formula	symmetry	case	functional	result
V4Ru3Co	P4/mmm	-	optPBE-vdW	density of states within about 0.2 eV of the Fermi level 1.380 states/eV per atom; spin polarisation near the Fermi level -8.26 %; largest spin moment on one atom 1.205 μB
Al3Ti2(100) surface	I4/mmm	4.2 Å film	DFT (r2SCAN)	density of states within about 0.2 eV of the Fermi level 0.958 states/eV per atom
TiTa2W2Mo4	C2/m	-	BEEF-vdW	density of states within about 0.2 eV of the Fermi level 0.563 states/eV per atom
HfNb2Si2	P4/mbm	(101) surface, 10.8 Å film	DFT (r2SCAN)	density of states within about 0.2 eV of the Fermi level 0.515 states/eV per atom